Computed values

Hg₃Zn₂Se₅ [Cm], neutral v_Zn (site 2 of 2), 30-atom supercell, referenced to the pure elements; PET-MAD-S 1.6 (machine-learned potential); ΔE_f 2.94 eV
Na₂CdBr₄ [Cmmm], neutral Cdᵢ, 28-atom supercell, referenced to the pure elements; PBEsol; ΔE_f 1.26 eV
InGa₃Se₃S [R3m], neutral Ga_Se (site 1 of 3), 32-atom supercell, referenced to the pure elements; LDA (remark: doubtful: it includes the strain energy of another functional's geometry); ΔE_f 2.81 eV
Zr₂In₉ [P-3], neutral v_In (11-fold site), In-rich environment, 33 atoms per supercell; PBEsol (remark: doubtful); ΔE_f 0.48 eV
MgV2O2F6 [C2], neutral F interstitial, 33-atom cell, from the pure elements; PBEsol; ΔE_f -2.83 eV
MgSc₂Al₉ [P4/mmm], neutral Al_Sc, 48-atom supercell, referenced to the pure elements; r²SCAN+D3(BJ)-ATM; ΔE_f 2.48 eV
InAl₅P₄Sb₂ [P3m1], neutral v_Al (site 1 of 5), 48-atom supercell, referenced to the pure elements; r2SCAN; ΔE_f 3.73 eV
RbAgZnS2 [Cmme], neutral Zn vacancy, 40-atom cell, from the pure elements; optB88-vdW (remark: doubtful: it includes the strain energy of another functional's geometry); ΔE_f 3.40 eV
B₃NPAs [Cm], neutral v_B (next to 2 N), 24-atom supercell, referenced to the pure elements; HSE06 (remark: doubtful: it includes the strain energy of another functional's geometry); ΔE_f 2.43 eV
WPt12 [Im-3], neutral H interstitial, 26-atom cell, W-rich; HSE06 (remark: doubtful: it includes the strain energy of another functional's geometry); ΔE_f 0.02 eV
NiNb₂S₆ [C2/m], neutral v_S (next to 2 Nb and 1 Ni), 27-atom supercell, referenced to the pure elements; LDA (remark: doubtful: it includes the strain energy of another functional's geometry); ΔE_f 2.54 eV
MoCoPt14 [P4/mmm], neutral Co-on-Pt antisite (site 2 of 5), 32-atom cell, from the pure elements; r²SCAN+rVV10 (remark: doubtful: it includes the strain energy of another functional's geometry); ΔE_f 0.04 eV